According to r²SCAN, S substituting for Si at the coincidence interface of tetragonal MoSi2(110) with N-terminated WC-type TaN(0001) (one solute atom per 0.71 nm², matched at 4:9 surface cells, rotated by 0.1°, TaN strained by 2.8% and 2.5%) (remark: this method missed its lab check; an idealized interface, with no sites tried inside the TaN; the fracture surfaces are metastable) has a ΔW_sep per solute atom (Rice-Wang), solute on the MoSi2 fracture surface, negative for embrittlement of -3.05 eV and a ΔW_sep/A, solute on the MoSi2 fracture surface of -0.69 J/m^2.
According to PBE0-D3(BJ)//ωB97X-D3(BJ), gaseous C2HCl3 (name: trichloroethylene) (remark: this method's mean absolute error is over its lab check's limit) has an AEA of 0.50 eV.
According to harmonic transition-state theory on RPBE//rev-vdW-DF2, the reaction Ru(EtCp)(dmpd)* → Ru(EtCp)* + dmpd* on Ru(0001) precovered with 5.0 O per nm² (1.59 nm² cell, dmpd: 2,4-dimethylpentadienyl) (remark: the barrier may be too high, as the path starts above the reactants' lowest state; the path may rise further; only an estimate, as no saddle converged; may be too fast, as any rise to the separated fragments isn't counted) has a decadic logarithm of the reactive sticking coefficient at 300 °C in the absence of blocking by the layer of -32.7.
According to transition-state theory on optB88-vdW//r2SCAN+rVV10, the reaction C6H4N3* + H2O → benzotriazole + OH* at a full inhibitor layer of benzotriazole (bound by benzotriazole → C6H4N3* + ½ H2; 4.7 per nm²) on bare Cu(111) (1.48 nm² cell, gas at 10 Pa) (remark: r2SCAN+rVV10 missed its lab check on layers' densities and losses; includes a rearrangement of the surface) has an Arrhenius activation energy referenced to the adsorbed state at 250 °C of 0.02 eV and a decadic logarithm of the rate coefficient in s⁻¹ for reaction out of the adsorbed state at 250 °C of 13.0.
According to PBE0-D3(BJ)//ωB97X-D3(BJ), I⁻ production by DEA to gas-phase ZnClI with ZnCl as the neutral fragment (remark: not checked against measurements) has a thermochemical threshold E_th(0 K) of 0.27 eV.
At the rev-vdW-DF2 level, ligand detachment from adsorbed Ir(cyclo[CCHCHCHCH])(cod) to form Ir(cod)* and cyclo[CCHCHCHCH]* on Ir(111) (cod: 1,5-cyclooctadiene) (remark: this method puts whole depositions too far uphill) shows a ΔE_rxn (species adsorbed separately) of 0.53 eV.
At the r2SCAN-D4//ωB97X-D3(BJ) level, the gas-phase dissociative electron attachment e⁻ + HfCl3(NMe2) → HfCl3⁻ + NMe2 (remark: not checked against measurements) shows a thermochemical threshold E_th(0 K) of 2.92 eV.
At the harmonic transition-state theory on RPBE//rev-vdW-DF2 level, N,N'-dimethylacetamidinate (Me-amd) dissociation Al(Me-amd)I2* → AlI2* + Me-amd* on Al/Sc-terminated Al3Sc(111) (Me-amd: N,N'-dimethylacetamidinate) (remark: DFT didn't follow the whole path) shows a log10(k_rev/s⁻¹) at 300 °C, per site at unit coverages of 7.0 and a log10 of the reactive sticking coefficient at 300 °C of -15.7.
At the rev-vdW-DF2 level, Rh(CH3NC(CH3)NCH2)(CO)2* → Rh(CO)2* + CH3NC(CH3)NCH2* on the Al/Rh-terminated RhAl(110) surface (remark: this method puts whole depositions too far uphill) shows a ΔE_rxn (species adsorbed separately) of -0.69 eV.
According to LAK on r2SCAN geometries, a Zn atom (bonded to 4 O; 3.27 Å from the defect) at an O vacancy holding two H (charge 0; as two H on metals; the missing O was bonded to 3 In and 1 Ga; nearest metals Ga at 1.8 Å, In at 2.3 Å, In at 2.7 Å, In at 2.7 Å and In at 3.4 Å) in non-crystalline In–Ga–Zn oxide with [In]:[Ga]:[Zn] = 3:1:1 (remark: such values missed their lab check; a learned potential made the glass) has a QCC C_Q for Zn-67 of 29.8 MHz.
At the r²SCAN level, a Si atom occupying a Ga lattice site in beta-Ga2O3 (lowest formation energy configuration for each q) (remark: not checked against measurements) shows a relaxation volume for q = +1, E_F at the VBM of -4.6 Å3, a defect relaxation volume in charge state +1 at E_F = E_CBM of 2.6 Å3, a strain derivative of the defect formation energy, dE_f/dε, for biaxial tension in the (001) plane, q = +1, E_F at the VBM of 62 meV/% and a first derivative of the defect formation energy with respect to tensile strain, [100] uniaxial stress, q = +1, Fermi level pinned at the top of the valence band of 5 meV/%.
At the ωB97X-D3(BJ) level, gaseous MoO2F2 (name: difluorodioxomolybdenum) shows a zero-point energy of 0.311 eV, a lowest harmonic vibrational wavenumber of 190 1/cm and a highest harmonic frequency of 1120 1/cm.